{"compound": "cubic Ba4S3O", "space_group": "No. 215", "method": "AM05", "bulk modulus [GPa]": 35}
{"compound": "GaAlIn4P3Sb3", "space_group": "Pmm2", "method": "r2SCAN", "bulk modulus [GPa]": 58}
{"compound": "orthorhombic ordered HgSe0.6Te0.4", "space_group": "No. 44", "method": "Stillinger-Weber (force field)", "bulk modulus [GPa]": 47}
{"compound": "trigonal Ca2IrZn6", "space_group": "No. 164", "method": "PET-OMat-S (machine-learned potential)", "bulk modulus [GPa]": 64}